DFT results

SiHF3 on the Si/Ti-terminated C54 TiSi2(131) surface (a < b < c setting)
functional: rev-vdW-DF2
remark: some starts fell apart, so it may be short-lived
shortest bond from adsorbate F to surface Ti: 1.96 Å
shortest bond from adsorbate Si to surface Si: 2.44 Å
shortest bond from adsorbate Si to surface Ti: 3.02 Å
longest F-Si bond length within the adsorbate: 1.92 Å
Si-H bond length within the adsorbate: 1.48 Å